DFT results

## H interstitial in an amorphous In-Ti mixed oxide (In:Ti = 5:1 by moles of metal)
r²SCAN results
remark: a learned potential made the glass; not checked against measurements; the RPA puts such levels lower in energy; single trapped electrons weren't searched, and may be lower in hybrids
standard deviation across samples of the (+1/-1) charge transition level, using the most stable site for each charge state (hydride only for charge -1): 0.08 eV
standard deviation over samples of the +1/-1 transition level, between each charge's most stable site: 0.08 eV

## HF₂⁻-induced splitting of WO₂(OH)-OWO₂OH (WO₃ model cluster) at its W–O bond under aqueous conditions, 4 further explicit waters, etchant at 1 mol/L, a path on which the metal first binds the new group
r2SCAN-D4/SMD//B3LYP-D4 results
remark: this method missed its lab check; the metal has fewer neighbors than in many solids, so may react far more easily than its film; the metal may hold too few waters; ωB97M-V's barriers on metals are below measured ones; forms with a further bridge, which can be much lower, were left out
activation free energy at 25 °C (largest rise from the reactants or any earlier minimum): 47.2 kJ/mol
decadic logarithm of the Eyring–Polanyi rate per bond in s⁻¹ at 25 °C with etchant at 1 mol dm⁻³: 4.5

## V_Si near the SiO₂/4H-SiC(11̄00) interface, 1.1 Å into the 4H-SiC from interface 2, at a site bonded to 3 C + 1 O
HSE06 results
remark: one site in one model; one charge is only metastable; includes a wider rearrangement of the stack; its rebonding leaves an atom further out short of a bond; not converged with the cell's size; this method missed its lab check
ε_vert(-3 → -4) − E_VBM of 4H-SiC: 4.25 eV
Franck-Condon relaxation energy in charge state -4 after the vertical transition from -3: 0.36 eV
ε_vert(-4 → -3) − E_VBM of 4H-SiC: 3.53 eV
Franck-Condon relaxation energy in charge state -3 after the vertical transition from -4: 0.35 eV
ΔQ = (Σ mi ΔR_i²)^½ between charge states -3 and -4: 0.7 amu^½ Å

## CuAu-ordered AlGaAs₂, Re dopant on a Ga site, an ordered alloy
HSE06 results
remark: a charge may not be stable
highest stable charge q: 2 e
lowest stable charge state q: -1 e

## hydroxylated α-Al2O3(0001), with 15.3 bridging OH per nm², band of the antisymmetric C-H stretch of CH3 bonded to Si (the higher in wavenumber of 2 such; 2 modes per cell) at the reacting site after the step O-H* + O-SiMe2(NMe2)* → (O)2SiMe2* + HNMe2 (earlier: SiMe2(NMe2)2 binds at O-H and loses NMe2 as HNMe2), 1.4 nm² cell
r2SCAN+rVV10 results
remark: not checked against measurements; the product may have lower forms
infrared band strength per cell for out-of-plane polarisation: 5.5 km/mol

## Ir(111) (clean surface), ordered monolayer of the sulfonic acid C12H26O3S (R-SO3H → RSO3* + ½ H2, R = dodecyl), 4.49 molecules per nm², 2 per cell
BEEF-vdW on rev-vdW-DF2 geometries results
remark: not checked against measurements; a thicker slab probably binds a little more strongly
monolayer formation energy per molecule from the uncoated substrate and the vapor (negative values favorable): -1.27 eV

## gas-phase protolysis MoCp2Cl2 + HCOOH → Mo(HCOO)CpCl2 + CpH
PBE0-D3(BJ)//ωB97X-D3(BJ) results
remark: the same calculation in ωB97M-V missed its lab check on transition metals' reaction enthalpies
reaction enthalpy ΔHr (298 K): 47.0 kJ/mol

## O-site vacancy in 5:1 Ga:Zn amorphous oxide (cation atomic ratio), 174-atom sample no. 5
DD-PBE0 + transition-state theory with r2SCAN prefactors results
remark: a learned potential made the glass; not checked against measurements; corrected for the glass's own relaxation
log10 D (cm²/s) at 100 °C, q = +2: -20.4
log10 D (cm²/s) at 200 °C, q = +2: -16.5
log10 D (cm²/s) at 300 °C, q = +2: -14.0
log10 D (cm²/s) at 400 °C, q = +2: -12.3